First-principles data

ωB97X-D3(BJ) run on gaseous Co(CF3)(CO)4⁺, doublet, cation of: tetracarbonyl(trifluoromethyl)cobalt finished: lowest CO ligand spin population (Hirshfeld) = 0.00, maximum Hirshfeld spin population on a single CO ligand = 0.03